Calculated properties

DFT (r2SCAN) gives Pa$_{2}$AlBaN$_{5}$ (Immm, orthorhombic) a modulus of rigidity of 95 GPa and a Young's modulus of 242 GPa.

DFT (r2SCAN) gives Ni$_{2}$GdB$_{2}$C (I4/mmm, tetragonal) a modulus of rigidity of 80 GPa and a Young's modulus of 211 GPa.

DFT (r2SCAN) predicts that Be$_{2}$PtCa (R$\bar{3}$m, rhombohedral) has a modulus of rigidity of 37 GPa and a Young's modulus of 97 GPa.

DFT (r2SCAN) gives BiGaB$_{2}$O$_{6}$ (R$\bar{3}$, rhombohedral) a modulus of rigidity of 71.7 GPa and a Young's modulus of 188 GPa.

r²SCAN+rVV10 predicts that UNF$_{2}$ (Cmcm, orthorhombic) has a modulus of rigidity of 52 GPa and a Young's modulus of 132 GPa.

r²SCAN+rVV10 predicts that Tl2Hg3Ge2Te8 (P222) has a modulus of rigidity of 12 GPa and a Young's modulus of 32 GPa.

DFT (r2SCAN) predicts that YZnSn (P3m1) has a modulus of rigidity of 43 GPa and a Young's modulus of 107 GPa.

r²SCAN+U predicts that NiB$_{2}$O$_{4}$ (C2/c, monoclinic) has a modulus of rigidity of 125 GPa and a Young's modulus of 313 GPa.

DFT (r2SCAN) gives NiP$_{2}$ (Pnnm, orthorhombic) a modulus of rigidity of 102 GPa and a Young's modulus of 251 GPa.

DFT (r2SCAN) gives TlLiRb$_{2}$F$_{6}$ (Fm$\bar{3}$m, cubic) a modulus of rigidity of 21 GPa and a Young's modulus of 55 GPa.

r²SCAN+rVV10 gives CdPbS$_{2}$ (R$\bar{3}$m, rhombohedral) a modulus of rigidity of 29 GPa and a Young's modulus of 76 GPa.

DFT (r2SCAN) gives IrW$_{2}$B$_{6}$ (C2/m, monoclinic) (spin-paired calculation) a modulus of rigidity of 222 GPa and a Young's modulus of 538 GPa.

DFT (r2SCAN) predicts that Ti2InC (P63/mmc) has a modulus of rigidity of 106 GPa and a Young's modulus of 253 GPa.

r²SCAN+rVV10 gives KBiCu2O4 (P4/mmm) a modulus of rigidity of 57.9 GPa and a Young's modulus of 145 GPa.

DFT (r2SCAN) gives CaIr2B2 (Fddd) a modulus of rigidity of 65 GPa and a Young's modulus of 174 GPa.

DFT (r2SCAN) predicts that Cu$_{3}$Pt$_{2}$Sr (P6/mmm, hexagonal) has a modulus of rigidity of 51 GPa and a Young's modulus of 134 GPa.

DFT (r2SCAN) gives YGdB$_{4}$C$_{4}$ (I422, tetragonal) a modulus of rigidity of 125 GPa and a Young's modulus of 305 GPa.

r²SCAN+rVV10 gives Ti$_{2}$ClF$_{5}$ (Amm2, orthorhombic) a modulus of rigidity of 15 GPa and a Young's modulus of 40 GPa.

r²SCAN+U+rVV10 predicts that MnRbCl$_{4}$ (P$\bar{1}$, triclinic) has a modulus of rigidity of 9 GPa and a Young's modulus of 23 GPa.

DFT (r2SCAN) predicts that CoHf$_{4}$P (P4/mcc, tetragonal) has a modulus of rigidity of 52 GPa and a Young's modulus of 140 GPa.

DFT (r2SCAN) gives Cu$_{2}$ZrP$_{2}$ (P$\bar{3}$m1, trigonal) a modulus of rigidity of 67 GPa and a Young's modulus of 173 GPa.

DFT (PBE) gives Ga$_{2}$NiCoZrSc (Pmn2$_{1}$, orthorhombic) (spin-paired calculation) a modulus of rigidity of 34 GPa and a Young's modulus of 92 GPa.

DFT (r2SCAN) predicts that CdSrSi (P6$_{3}$/mmc, hexagonal) has a modulus of rigidity of 36.4 GPa and a Young's modulus of 87 GPa.

DFT (r2SCAN) gives WZnCa$_{2}$O$_{6}$ (P2$_{1}$/c, monoclinic) a modulus of rigidity of 67.7 GPa and a Young's modulus of 178 GPa.